Computed values

a MgO2Zn(11-20) slab in R3m, no. 160 (4.8 Å film) was studied in HSE03, where its conduction band minimum below the vacuum level equals 3.07 eV.
an O4SiSn(110) slab in C222_1, no. 20 (15.8 Å film) was studied in LDA, where its conduction band minimum below the vacuum level equals 6.17 eV.
AgAlLi5Sn in R3m, no. 160 was studied in PBEsol, where its DOS near EF (about ±0.4 eV) equals 0.327 states/eV per atom.
Within PBE, an AsCu2(001) slab in P4/nmm, no. 129 (17.8 Å film) is found to have a calculated bandgap of 0.00 eV.